- diamond-cubic Ge (Fd-3m), Be migration by the interstitial mechanism, path: the lowest for long-range travel, charge +2: HSE (remark: the same calculation in r2SCAN missed its lab check) one third of the trace of the saddle's elastic dipole less the ground state's orientation average (positive if expansive) -1.4 eV
- body-centered cubic tantalum metal, migration of the Cu_{Ta}–V_{Ta} pair, path: the lowest for long-range travel: GGA-PBEsol (remark: this method missed its lab check) one third of the trace of the saddle's elastic dipole less the ground state's orientation average (positive if expansive) 2.9 eV
- gallium(III) phosphide, interstitial Cu (Cuᵢ) diffusion, path: the lowest for long-range travel, charge +1: HSE (remark: not checked against measurements) one third of the trace of the saddle's elastic dipole less the ground state's orientation average (positive if expansive) -0.40 eV